At the r2SCAN+rVV10//rev-vdW-DF2 level, SiHOC(CH3)(CHC(CH3)(O)) adsorbed on Ru/Si-terminated CsCl-type RuSi(110) (remark: the same calculation in rev-vdW-DF2 missed its lab check) shows a formation energy (against CH4(g), H2O(g), SiH4(g) and H2(g)) of 4.10 eV.
According to rev-vdW-DF2 on r2SCAN+rVV10 geometries, one HCl molecule in amorphous SiO2 (densified) (remark: not checked against measurements; the glass is a bond-switching model; for the intact gas, which may also react with the glass; in some cells the top is approximate, as no saddle converged) has a barrier to permeation (highest point of the easiest path through the glass, relative to the free gas, median over 5 cells) of 2.31 eV and a barrier to diffusion (highest point of the easiest path through the glass, relative to the lowest site, median over 5 cells) of 2.34 eV.